Calculated properties

When a vacancy–Ge defect pair (v_Y–Ge_Y) in C-type yttrium(III) oxide (charge -1, spin 1/2, on the Y site with 6 O at a mean 2.28 Å and the Y site with 6 O at a mean 2.28 Å, about C1 symmetry, nucleus: Y with 6 O at 2.20 to 2.50 Å, 2.22 Å from the atom with the most spin) is calculated with HSE06 hybrid DFT (remark: this charge is never the stable one; the isotropic part lacks core polarization), the smallest-magnitude principal value of the ⁸⁹Y hyperfine tensor is 7.89 MHz, the ⁸⁹Y HFC principal value (middle in magnitude) is 8.50 MHz and the largest-magnitude principal value of the ⁸⁹Y hyperfine tensor is 8.74 MHz.